{"compound": "Sc4Ru3Ga", "space_group": "Im-3m", "method": "DFT-r2SCAN", "bulk modulus [GPa]": 137}